crystal  space group  system  functional  result  experimental value
SrMgMn(PO4)2  P-1  -  r2SCAN+U shifted to the HSE06 gap  principal refractive index at 589 nm (27° from b) 1.67; index of refraction at 589 nm for light polarized 30° from the c-axis 1.68; refractive index at 589 nm for light polarized at 49° to a 1.69  -
CsGe2SbCl8  P-1, no. 2  -  r2SCAN+rVV10  volume 30.9 Å³ per atom  -
SrCa2LaSe4  P2/m, no. 10  -  r2SCAN+rVV10  mean atoms-in-molecules (AIM) charge on Sr 1.45 e; mean atoms-in-molecules (AIM) charge on Ca 1.47 e; mean atoms-in-molecules (AIM) charge on La 1.66 e; mean atoms-in-molecules (AIM) charge on Se -1.51 e  -
Na3SmTb2S6  C2/m, no. 12  -  DFT (r2SCAN)  electron DOS mass mde 1.4 m_0; 300 K effective density of conduction-band states NC 4e+19 per cm³; energy distance from the lowest conduction band to the next 0.41 eV; effective mass of holes 1.2 m_0; density of states effective mass of holes 2.5 m_0; VB effective density of states at 300 K 9.8e+19 per cm³  -
C9H7AgN2  P21, no. 4  -  hybrid DFT (HSE06)  computed Eg 3.78 eV  -
C8H17ClF2N3O2P  P-1  -  r2SCAN+rVV10  average QTAIM atomic volume of F 15.6 Å3  -
Sr3MgIn  Cmcm, no. 63  -  DFT (r2SCAN)  Im ε_inter at ħω = 3 eV 4.9; Im ε_inter at ħω = 5 eV 1.7  -
KNa2AsS4  I-42m, no. 121  -  r2SCAN+rVV10  mean atoms-in-molecules (AIM) charge on K 0.83 e; mean atoms-in-molecules (AIM) charge on Na 0.85 e; mean atoms-in-molecules (AIM) charge on As 1.24 e; mean atoms-in-molecules (AIM) charge on S -0.94 e  -
Y5Ir2Pd  I4/mcm  -  DFT (r2SCAN)  mean atoms-in-molecules (AIM) charge on Y 1.46 e; mean atoms-in-molecules (AIM) charge on Ir -2.46 e; mean atoms-in-molecules (AIM) charge on Pd -2.37 e  -
L10 PdPt  -  -  DFT (r2SCAN)  ΔHf -0.03 eV per atom  -
Sc3Bi2Se  Fddd  -  DFT (r2SCAN)  plasma energy 3.05 eV; rms band velocity at the Fermi level 4.57 ×10⁵ m/s; λ × ρ0 25.1 ×10⁻¹⁶ Ω m²; smallest principal plasma frequency 2.87 eV; plasma frequency along the direction where it is highest 3.18 eV; ρ × λ (best axis) 22.9 ×10⁻¹⁶ Ω m²  -
Rh2IrPt2  Immm, no. 71  recoil-free γ-ray resonance absorption by iridium-193  DFT (r2SCAN)  δIS (Ir, rel. to Ir metal) 0.37 mm/s  -
W2SeS3  Pm, no. 6  -  r2SCAN+rVV10  effective mass of electrons at an angle of 15° to the crystallographic a axis 0.60 m_0; electron effective mass in a direction tilted 15 degrees from the perpendicular to the ab plane 0.60 m_0; electron m* (∥ b) 0.62 m_0  -
Th2Re2Si2C  C2/m  -  DFT (r2SCAN)  ρλ along the worst axis 73.2 ×10⁻¹⁶ Ω m²  -
gallium antimonide (GaSb)  P42/mnm, no. 136  -  r2SCAN+rVV10  electron effective mass 0.19 m_0  GaSb (F-43m): electron mass = 0.0405 m_e (Gamma6 band edge)
K2PtNp3O12  R-3m, no. 166  -  r2SCAN+U  absolute value of the spin moment μS at the Np site (SOC included) 0.96 Bohr magnetons; total spin mag. moment incl. SO coupling 0.95 μB per formula unit  -